{"formula": "Ti3GaC", "sg": "P4/mbm", "xc": "r2SCAN meta-GGA", "bulk modulus [GPa]": 165}
{"formula": "NiRhSr₆", "sg": "#12", "xc": "r²SCAN+rVV10", "bulk modulus [GPa]": 17}
{"formula": "CS₃Se₃Y₈", "sg": "#166", "xc": "r2SCAN meta-GGA", "bulk modulus [GPa]": 82}
{"formula": "Ni₃Sc₈", "sg": "#12", "xc": "r2SCAN meta-GGA", "bulk modulus [GPa]": 78}
{"formula": "Ba₅Rh₂Zn₅", "sg": "#12", "xc": "r2SCAN meta-GGA", "bulk modulus [GPa]": 25}
{"formula": "copper(I) hexafluorophosphate", "sg": "#225", "xc": "r2SCAN meta-GGA", "bulk modulus [GPa]": 43}
{"formula": "AuZn₄Zr₅", "sg": "#123", "xc": "r2SCAN meta-GGA", "bulk modulus [GPa]": 119}
{"formula": "copper gallium diselenide", "sg": "#156", "experiment": "CuGaSe2 (chalcopyrite, I-42d): bulk modulus = 71 GPa", "xc": "r2SCAN meta-GGA", "bulk modulus [GPa]": 64}
{"formula": "Ag₂AlMn₂S₆", "sg": "#12", "xc": "r2SCAN meta-GGA", "bulk modulus [GPa]": 60}
{"formula": "C₂NbV", "sg": "#166", "xc": "r2SCAN meta-GGA", "bulk modulus [GPa]": 283}
{"formula": "silver orthoperiodate", "sg": "#167", "xc": "r2SCAN meta-GGA", "bulk modulus [GPa]": 102}
{"formula": "AsSbTiZr", "sg": "#186", "xc": "r2SCAN meta-GGA", "bulk modulus [GPa]": 112}
{"formula": "Cl₈Hg₂PdRb₂", "sg": "#12", "xc": "r²SCAN+rVV10", "bulk modulus [GPa]": 19}
{"formula": "Co₄Fe₃Mn", "sg": "#229", "xc": "r2SCAN meta-GGA", "bulk modulus [GPa]": 203}
{"formula": "Mg4AuIn2", "sg": "I4/mmm", "xc": "r2SCAN meta-GGA", "bulk modulus [GPa]": 53}
{"formula": "Hg2OCl", "sg": "C2/c", "xc": "r2SCAN meta-GGA", "bulk modulus [GPa]": 55}
{"formula": "FeS₄Zr₂", "sg": "#8", "xc": "r2SCAN meta-GGA", "bulk modulus [GPa]": 70}
{"formula": "CePdSb₂", "sg": "#129", "xc": "r2SCAN meta-GGA", "bulk modulus [GPa]": 61}
{"formula": "Ti3Mn2Pd", "sg": "P4/mmm", "xc": "r2SCAN meta-GGA", "bulk modulus [GPa]": 186}
{"formula": "NbRuAu", "sg": "Cmcm", "xc": "r2SCAN meta-GGA", "bulk modulus [GPa]": 206}
{"formula": "GeRb₂Se₄Zn", "sg": "#121", "xc": "r²SCAN+rVV10", "bulk modulus [GPa]": 28}
{"formula": "Al₄GaZn₇", "sg": "#164", "xc": "r2SCAN meta-GGA", "bulk modulus [GPa]": 86}
{"formula": "B₆CdO₁₈Sr₆Zr", "sg": "#148", "xc": "r2SCAN meta-GGA", "bulk modulus [GPa]": 77}
{"formula": "AlGdPd", "sg": "#62", "xc": "r2SCAN meta-GGA", "bulk modulus [GPa]": 99}